Computed values

crystal & case & method & spin-up minus spin-down electron count in the atom's Voronoi cell [electrons] \\
\hline
Si & Zn–vacancy pair ($\mathrm{V_{Si}}$–$\mathrm{Zn_{Si}}$), charge -1, spin 1/2, about Cs symmetry, nucleus: Si with 3 Si at 2.36 to 2.40 Å and 1 Zn at 2.72 Å, 4.13 Å from the atom with the most spin, mean of 2 alike & r2SCAN on HSE06 geometries & 0.045 \\
4H-SiC & Fe-on-Si substitution, 4H polytype, charge 0, spin 2, on the hexagonal site of Si, about Cs symmetry, nucleus: Si with 4 C at 1.88 to 1.90 Å, 3.07 Å from the atom with the most spin, mean of 2 alike & DD-PBE0 on HSE06 geometries & 0.008 \\